compound & symmetry & experiment & method & result \\
\hline
AgGa5Se8 & P-4 & - & r2SCAN+rVV10 & density 5.32 g/cm³; energy above competing phases 13 meV/atom; cohesive energy 3.47 eV/atom \\
Sc$_{11}$W$_{5}$O$_{32}$ & P2 & - & r2SCAN+U & density 5.74 g/cm³; energy above competing phases 24 meV/atom \\
CoZr$_{7}$Br$_{6}$ & R$\bar{3}$ & - & r2SCAN & density 5.49 g/cm³; energy above competing phases 223 meV/atom; cohesive energy 4.58 eV/atom \\
AgCd$_{2}$InS$_{4}$ & Pmn2$_{1}$ & - & r2SCAN+rVV10 & density 4.84 g/cm³; cohesive energy 3.27 eV/atom \\
NaZr2N3 & P-3m1 & - & r2SCAN & density 5.30 g/cm³; energy above competing phases -117 meV/atom; cohesive energy 6.07 eV/atom \\
Ga$_{8}$Sb$_{3}$Se$_{8}$ & P$\bar{3}$ & - & r2SCAN+D4 & density 4.93 g/cm³; energy above competing phases 28 meV/atom \\
Cd2Zn2PSe2Br & Pc & - & r2SCAN+rVV10 & density 5.08 g/cm³; energy above competing phases 34 meV/atom; cohesive energy 2.68 eV/atom \\
cristobalite-like germanium(IV) selenide & I$\bar{4}$2d & GeSe2 (amorphous): density 4.16 g/cm³ (293 K); GeSe2 (phase not stated): cohesive energy 3.14 eV per atom (heats of formation) & r2SCAN+rVV10 & density 4.73 g/cm³; cohesive energy 3.46 eV/atom \\
Ga$_{2}$HfS$_{4}$ & P3m1 & - & r2SCAN+rVV10 & density 4.78 g/cm³; energy above competing phases 4 meV/atom; cohesive energy 4.79 eV/atom \\
nickel(II) selenate & Cmcm & density 4.808 g/cm³ (NiSO4 type, 298 K, X-ray density, X-ray powder diffraction) & r2SCAN+U+rVV10 & density 4.87 g/cm³; energy above competing phases -76 meV/atom \\
Ir$_{2}$TiAl & I4/mmm & - & OFR2 & density 13.52 g/cm³; states at Fermi level 0.23 per eV per atom \\
CsAuIn$_{2}$S$_{4}$ & P$\bar{3}$m1 & - & r2SCAN+rVV10 & density 5.71 g/cm³; energy above competing phases 61 meV/atom; cohesive energy 3.59 eV/atom \\